Simulation summary

Na2LaCeTi4O12 [C2] by r2SCAN+U → hole effective density of states (Nv) at 300 K 8.5e+20 cm^-3, VB1–VB2 splitting in the spin channel of the VBM 1.79 eV, E_VBM − E_VBM(opposite spin) 1.88 eV
Np(P2S6)2 [I41/a] by r2SCAN → hole effective density of states (Nv) at 300 K 3e+20 cm^-3, VB1–VB2 splitting in the spin channel of the VBM 0.00 eV, E_VBM − E_VBM(opposite spin) 0.07 eV
CeClF₂ [Cmcm, No. 63] by r2SCAN+U → hole effective density of states (Nv) at 300 K 2.2e+21 cm^-3, VB1–VB2 splitting in the spin channel of the VBM 0.00 eV, E_VBM − E_VBM(opposite spin) 2.10 eV
LiMnCrF6 [P-31c] by r2SCAN+U → hole effective density of states (Nv) at 300 K 2.5e+21 cm^-3, VB1–VB2 splitting in the spin channel of the VBM 0.00 eV, E_VBM − E_VBM(opposite spin) 2.65 eV